## O1 Ti3(11-24) surface (P-31c)
DFT-r2SCAN results
work function Φ: 3.47 eV

## La2 Na1 S3(01-12) surface (P-3m1)
DFT-r2SCAN results
work function Φ: 2.57 eV

## Cr1 N3 Ti2(112) surface (P4/nmm)
DFT-r2SCAN results
work function Φ: 3.35 eV

## Ag1 Hf1 Se6 Ti2(0001) surface (P-31m)
DFT-r2SCAN results
work function Φ: 4.11 eV

## O6 Ru2 Ta1(110) surface (P42/mnm)
DFT-r2SCAN results
work function Φ: 5.36 eV

## Mg2 Pt3 Sc2(001) surface (I4/mmm)
DFT-r2SCAN results
work function Φ: 2.98 eV

## Ba1 Ir1 Zn2(010) surface (Cmcm)
DFT-r2SCAN results
work function Φ: 1.87 eV

## In4 Pt2 Zr5(710) surface (Pbam)
DFT-r2SCAN results
work function Φ: 4.25 eV

## Rb2Na (P63/mmc), (10-11) surface
r²SCAN+rVV10 results
work function Φ: 2.21 eV

## B19 WIr(100) surface
DFT-r2SCAN results
work function Φ: 4.99 eV

## YGe3 (Cmcm), (131) surface
DFT (LDA) results
work function Φ: 4.14 eV

## Ac5 Si3(0001) surface (P63/mcm), alternative termination
DFT-r2SCAN results
work function Φ: 2.19 eV

## Al3 Cu1(101) surface (P4/mmm)
DFT-r2SCAN results
work function Φ: 4.18 eV

## Ti2TaPtC2Bi (P2/m), (001) surface
DFT-r2SCAN results
work function Φ: 4.19 eV

## Au2 Ca5 Pb4(401) surface (Pbam)
DFT-r2SCAN results
work function Φ: 3.34 eV

## S1 Zr2(10-11) surface (P63/mmc)
r²SCAN+rVV10 results
work function Φ: 3.98 eV

## Fe9 Ga1(310) surface (P4/m)
DFT-r2SCAN results
work function Φ: 4.83 eV

## Al1 Cu2 Ni1(112) surface (Pmma), without spin polarization
DFT-r2SCAN results
work function Φ: 4.81 eV

## Ge2 Na1 Nb2 O1 Zr2(001) surface (P4/nmm)
DFT-r2SCAN results
work function Φ: 1.63 eV

## Ir2 Si1(10-1) surface (P2/m)
DFT-r2SCAN results
work function Φ: 4.88 eV

## Mo1 N1(10-11) surface (P63/mmc)
DFT-r2SCAN results
work function Φ: 4.55 eV
experiment: Mo1 N1 (phase not stated): work function = 5.33 eV (capacitor top electrode material)

## C2 Sc2 Ta1(01-12) surface (P-3m1)
DFT-r2SCAN results
work function Φ: 3.16 eV

## Zr2MoCN (Pmma), (001) surface
DFT-r2SCAN results
work function Φ: 2.98 eV

## Heusler Cu2HfAl (Fm-3m), (331) surface
DFT-r2SCAN results
work function Φ: 4.07 eV